crystal & symmetry & system & method & surface energy σ [J/m2] \\
\hline
B4As3P & I-42m & (110) surface & DFT-r2SCAN & 1.7 \\
Mo2ZnN & P63/mmc & (10-10) surface & DFT-PBEsol & 2.0 \\